Q: What does DFT (PBEsol) give for the band of the O-H stretch of hydrogen-bonded OH bonded to In and Si (one mode per cell) at the reacting site after the step In-O-H* + HfCl4 → In-O-HfCl3* + HCl (earlier: InMe3 binds at O-H and loses Me as CH4, then H2O replaces the grafted group's Me with OH, releasing CH4 (twice)) on SiO₂(101) (α-cristobalite, 4.9 single silanols/nm²) (1.6 nm² cell) (remark: such values missed their lab check in r2SCAN+rVV10; another conformer than in r2SCAN+rVV10; the product may have lower forms)?
A: The vibrational frequency in the harmonic approximation is 2955 cm^-1.